Computed values

hexagonal AcTeF (P6_3/mmc, hexagonal); DFT-HSE06; calculated band gap: 2.06 eV
Rb2KLuCl6 (Fm-3m); r2SCAN+rVV10 shifted to the HSE06 gap; onset of direct absorption at 10 per μm: 6.97 eV; direct absorption at 589 nm: 0.00 per μm; efficiency of an ideal solar cell 0.5 μm thick by direct absorption: 0.0 %
tetragonal Ba2AuZn3Sn4 (P-4m2, tetragonal); DFT-r2SCAN; energy of formation: -0.50 eV/atom
rhombohedral C12H18S6 (R-3, rhombohedral); r2SCAN+rVV10 shifted to the HSE06 gap; onset of direct absorption at 1 per μm: 4.48 eV; calculated onset above band gap: 0.00 eV; onset of direct absorption at 10 per μm: 4.52 eV; direct absorption at 589 nm: 0.00 per μm; efficiency of an ideal solar cell 0.5 μm thick by direct absorption: 0.0 %
orthorhombic Sc5Bi2As (Pnma, orthorhombic); DFT-r2SCAN; energy of formation: -0.92 eV/atom
Rb2KCdBr5 (I4/mcm); r2SCAN+rVV10; electron mass (in the ab plane): 0.48 m_e; electron mass (along c): 0.44 m_e
tetragonal V2CrRh (P4/mmm, tetragonal); DFT-r2SCAN; nearest neighbours (V–Cr): 2.53 Å; nearest neighbours (V–Rh): 2.62 Å
cubic SrHfO3 (Pm-3m); r2SCAN shifted to the HSE06 gap; onset of direct absorption at 10 per μm: 6.34 eV; direct absorption at 589 nm: 0.00 per μm; efficiency of an ideal solar cell 0.5 μm thick by direct absorption: 0.0 %